Simulation summary

Formula & Symmetry & Method & Remark & Poisson's ratio νH in the Hill approximation & Isotropic aggregate VP [km/s] & Transverse sound velocity vt of the polycrystalline aggregate [km/s] & Debye temperature (elastic) [K] \\
\hline
HfTiCrIr & I4/mmm & DFT-PBEsol & - & 0.312 & 4.742 & 2.481 & 333.7 \\
Sr2ZrMnO6 & Fm-3m & DFT (r2SCAN) & not the ground state & 0.248 & 7.650 & 4.425 & 632.0 \\